ordered Ga$_{0.5}$Al$_{0.5}$Sb [R3m], Mg at the Al position, growth conditions most conducive to defect formation / r²SCAN+rVV10 with HSE06 band edges / formation energy at the VBM for charge state 0: 0.90 eV / formation energy at the VBM for charge state -1: 0.93 eV
Zr0.938Mn0.062O2 [P21/c], random alloy / DFT (r2SCAN) / ΔH$_{mix}$: 23.1 meV per atom / interaction parameter of mixing Ω$_{mix}$: 1.182 eV per shared site / net magnetic spin moment μ$_{spin}$: 0.06 μ_B/atom / mass density: 5.73 g/cc / (V − V$_{Vegard}$)/V$_{Vegard}$: 0.5 %